At the r²SCAN level, Ba2ZnPtO6 (Fm-3m) shows a magnetization M of 0.20 μB/atom.
At the r²SCAN level, hexagonal UAuSn (P6_3/mmc, hexagonal) shows a magnetization M of 0.00 μB/atom.
At the r²SCAN level, orthorhombic YMn10Fe2 (C222_1, orthorhombic) shows a magnetization M of 0.00 μB/atom.
At the r²SCAN level, monoclinic Ti4NbMn (C2/m, monoclinic) shows a magnetization M of 0.00 μB/atom.
According to r²SCAN+U+rVV10, C6H10CoO6 (C2/c) has a magnetization M of 0.00 μB/atom.
According to r²SCAN, Ag3CrO6 (Cmc21) has a magnetization M of 0.10 μB/atom.
At the r²SCAN+U level, triclinic Cs2Np3O8(SeO3)2 (P-1, triclinic) shows a magnetization M of 0.05 μB/atom.
At the r²SCAN level, monoclinic LiPaU2S4 (P2/m, monoclinic) shows a magnetization M of 0.00 μB/atom.
At the r²SCAN+U level, Ca4Mg3FeSi8O24 (P1) shows a magnetization M of 0.10 μB/atom.
At the r²SCAN+rVV10 level, monoclinic Ba8PdZn2 (C2/m, monoclinic) shows a magnetization M of 0.00 μB/atom.
According to r²SCAN+rVV10, Au3Sb2F18 (P21/c) has a magnetization M of 0.00 μB/atom.
At the r²SCAN level, Sc2HfFe (Cmcm) shows a magnetization M of 0.00 μB/atom.
At the r²SCAN+rVV10 level, trigonal TiV2Se4S2 (P3m1, trigonal) shows a magnetization M of 0.22 μB/atom.
According to r²SCAN, hexagonal discandium carbide (P6_3/mmc, hexagonal) has a magnetization M of 0.09 μB/atom.
At the r²SCAN+rVV10 level, monoclinic C16H12CoN2O4 (Cc, monoclinic) shows a magnetization M of 0.09 μB/atom.
At the r²SCAN level, hexagonal NpHS (P-6m2, hexagonal) shows a magnetization M of 0.00 μB/atom.
According to r²SCAN+U+rVV10, monoclinic CsTiBr4 (C2/c, monoclinic) has a magnetization M of 0.17 μB/atom.
At the r²SCAN+rVV10 level, triclinic KNaNp2Br8 (P-1, triclinic) shows a magnetization M of 0.67 μB/atom.
At the r²SCAN level, tetragonal La5Tl3 (I4/mcm, tetragonal) shows a magnetization M of 0.14 μB/atom.
According to r²SCAN, rhombohedral GdCoH6 (R-3m, rhombohedral) has a magnetization M of 0.00 μB/atom.
At the r²SCAN+U+rVV10 level, AgFeBrCl3 (P1) shows a magnetization M of 0.00 μB/atom.
At the r²SCAN+U level, monoclinic BaMn(PO4)2 (C2/m, monoclinic) shows a magnetization M of 0.00 μB/atom.
At the r²SCAN+rVV10 level, monoclinic Cs3NbBr7 (Cm, monoclinic) shows a magnetization M of 0.09 μB/atom.
According to r²SCAN+U+rVV10, monoclinic Cs4CoCl6 (Cc, monoclinic) has a magnetization M of 0.27 μB/atom.